DFT results

Ag4As2O5(102) (space group Pnna, #52) / r²SCAN / surface energy: 0.12 J/m²
K4Na2Si6O15(10-1) (space group C2/c, #15) / r²SCAN / surface energy: 0.62 J/m²
MnAuSn(211) (space group F-43m, #216) / r²SCAN / surface energy: 1.06 J/m²
MgP2 (space group P41212), (001) surface / r²SCAN / surface energy: 0.55 J/m²